Computed values

hexagonal AgBaP in P6_3/mmc | r2SCAN+rVV10 | mean Bader effective charge QB of Ba 1.34 e | mean Bader effective charge QB of Ag -0.14 e | mean Bader effective charge QB of P -1.19 e
Na2Cu2B12O21 in C2/c | r2SCAN meta-GGA | Pugh's ratio B/G 1.28 | longitudinal acoustic velocity 5.02 km s⁻¹ | sound velocity vT (shear mode) 3.11 km s⁻¹ | average speed of sound 3.43 km s⁻¹ | Debye characteristic temperature 465 K | lower limit of lattice thermal conductivity 1.3 W/mK
orthorhombic GaCuTa in Amm2 | r2SCAN meta-GGA | reflectance (λ = 450 nm) 48 % | reflectance (λ = 550 nm) 51 % | reflectance (λ = 633 nm) 58 % | reflectance (λ = 650 nm) 58 %
ZnTe in Pmmn | r2SCAN with spin–orbit coupling | SOC-corrected r2SCAN band gap 1.49 eV; vs measured: ZnTe (phase not stated): band gap = 2.25 eV (direct, mainly room-temperature values)
rhombohedral SnAlCr6 in R-3 | r2SCAN meta-GGA | ΔEf 0.09 eV per atom
tetragonal HfMn2Ge4O12 in P4/nbm | r2SCAN+U | magnitude of CQ(Hf) 1308 MHz | highest-frequency Hf NQR line 280 MHz | EFG Vzz (Ge) -7.91 ×10²¹ V/m² | ηQ(Ge) 0.53 | magnitude of CQ(Ge) 37.5 MHz | highest-frequency Ge NQR line 6.10 MHz
tetragonal Fe5V2SiB2 in P4/mbm | r2SCAN meta-GGA | mean Bader effective charge QB of V 1.19 e | mean Bader effective charge QB of Fe -0.28 e | mean Bader effective charge QB of Si 0.29 e | mean Bader effective charge QB of B -0.62 e
orthorhombic Zr2AgF11 in Ibam | r2SCAN shifted to the HSE06 gap | index of refraction along a at a wavelength of 589 nm 1.50 | refractive index for 589 nm light polarised parallel to the b-axis 1.75 | index of refraction along c at a wavelength of 589 nm 1.82
tetragonal Re3Nb2Hf in P4/mmm | r2SCAN meta-GGA | average Bader volume of Hf 12.5 Å3 | average Bader volume of Nb 12.8 Å3 | average Bader volume of Re 20.5 Å3
monoclinic NaNpO5P in C2/c | r2SCAN meta-GGA | electron effective mass m* 4.40 m0
orthorhombic GaInAgZr in Pmmm | r2SCAN meta-GGA | 4d-projected electron count per Zr site in the occupied bands 3.3 | occupied Zr 4d band centre relative to EF -1.93 eV | 4d-projected electron count per Ag site in the occupied bands 9.7 | occupied Ag 4d band centre relative to EF -5.18 eV | 5s-projected electron count per In site in the occupied bands 1.1 | occupied In 5s band centre relative to EF -6.02 eV
K6H2I3Cl in C2/m | r2SCAN+rVV10 | mean atomic volume 34.1 A^3/atom
Ce2AgO2S2 in P-3m1 | r2SCAN meta-GGA | PDOS(EF) of silver 4d orbitals per eV per atom of Ag 0.002 | PDOS(EF) of cerium 5d orbitals per eV per atom of Ce 0.023 | PDOS(EF) of cerium 4f orbitals per eV per atom of Ce 2.30 | PDOS(EF) of oxygen 2p orbitals per eV per atom of O 0.027 | PDOS(EF) of sulfur 3p orbitals per eV per atom of S 0.021
tetragonal Rh4WTi5 in P4/mmm | r2SCAN meta-GGA | DOS at EF with SOC 0.82 per eV per atom | atomization energy per atom with SOC 5.85 eV per atom
monoclinic UPa2K2Se6 in C2/m | r2SCAN+rVV10 | 3p-projected electron count per K site in the occupied bands 6.0 | occupied K 3p band centre relative to EF -15.19 eV | 6d-projected electron count per Pa site in the occupied bands 2.4 | 5f-projected electron count per Pa site in the occupied bands 1.9 | occupied Pa 5f band centre relative to EF -1.05 eV | 6d-projected electron count per U site in the occupied bands 2.0
Y2I3 in C2/m | r2SCAN+rVV10 shifted to the HSE06 gap | refractive index at 589 nm for light polarized nearly perpendicular to the ab plane 2.26 | 589 nm refractive index along an indicatrix axis inclined at 6° to a 2.31 | refractive index for 589 nm light polarised parallel to the b-axis 4.56